Computed values

F on O's site in amorphous In-Zn oxide (In:Zn = 1:1) by HSE06 (remark: a learned potential made the glass; not checked against measurements) => standard deviation over sites of the reaction energy for filling the O vacancy from ½F₂ (charge +2 when empty, +1 when filled, Fermi level at the CBM) 0.38 eV
a-InGaZnO (In:Ga:Zn = 1:1:2) with one O atom replaced by Cl by DD-PBE0 (remark: a learned potential made the glass; not checked against measurements; the sites that gave a value needn't be typical) => standard deviation over sites of the reaction energy for filling the O vacancy from ½Cl₂ (charge 0 when empty, +1 when filled, Fermi level at the CBM) 0.33 eV